DFT results

| compound | space group | case | functional | energy relative to the unstrained cell [meV/atom] | uniaxial stress, positive in tension [GPa] |
|---|---|---|---|---|---|
| Ag2ZnSiSe2Te2 | C2 | [100] axis strained uniaxially by +1% | PET-MAD-S 1.6 (machine-learned potential) | 0.368 | 0.443 |